According to SevenNet-0 (machine-learned potential), Li3AgGe2O6 (space group P21) has an incompressibility of 64 GPa. At the HISS level, AgIn<sub>2</sub>Sb (space group Cm) shows a theoretical band gap E<sub>g</sub> of 0.0 eV. At the PBEsol+U+D4 level, CaCu<sub>2</sub>SiO<sub>4</sub> (space group I-42m) (remark: doubtful: it relaxed to a cell whose proportions differ from the given one's by over 8%) shows a single-crystal elastic constant C13 of 106.3 GPa, a single-crystal elastic constant C33 of 94.17 GPa, a single-crystal elastic constant C44 of 49.38 GPa, a Poisson's ratio (Voigt–Reuss–Hill average) of 0.375, a longitudinal sound velocity v<sub>l</sub> (polycrystalline) of 5.691 km/s and a transverse sound velocity v<sub>t</sub> of the polycrystalline aggregate of 2.542 km/s. At the r2SCAN level, Hf<sub>2</sub>PbSiO<sub>8</sub> (space group Cmm2) shows a CBM effective mass of 0.41 m_0. At the PET-OMat-S+D3(BJ) (machine-learned potential) level, HfPb2GeO8 (space group Imm2) shows a volume of 13 Å³ per atom. At the HISS level, AgMg2GaO4 (space group I-42m) shows a volume of 13 Å³ per atom. According to TM, In3NAsSb (space group P3m1) (+0.5% uniaxial strain along [1-100]) has a density of states within about 0.2 eV of the Fermi energy of 0.170 states/eV per atom. At the r2SCAN level, silica (SiO<sub>2</sub>) (space group P2<sub>1</sub>) (at 8 GPa) shows a wavenumber of the lowest-lying optical phonon at the Brillouin zone centre (negative if imaginary) of 55.91 1/cm, a ⟨ε<sub>∞</sub>⟩ of 2.419 and a directionally averaged long-wavelength refractive index of 1.555. In the lab, SiO2 (amorphous) at ambient pressure shows an electronic permittivity of 2.15 (high-frequency dielectric constant). In the lab, SiO2 (phase not stated) at ambient pressure shows a refractive index of 1.54 (powder, filler pigment). At the evGW0@PBEsol level, Zn<sub>3</sub>S<sub>2</sub>Se (space group Imm2) shows a theoretical minimum direct band gap of 3.116 eV. At the GW (G0W0 from r2SCAN) level, HfVI<sub>6</sub> (space group C2/m) (+0.75% biaxial strain in the (0001) plane) shows a theoretical band gap E<sub>g</sub> of 2.0 eV. At the optB88-vdW level, Ta<sub>3</sub>Mo (space group P4/nmm) shows a density of states within about 0.2 eV of the Fermi energy of 1.094 states/eV per atom. At the PBEsol level, chalcopyrite MgSnP<sub>2</sub> shows a theoretical band gap E<sub>g</sub> of 1.3 eV.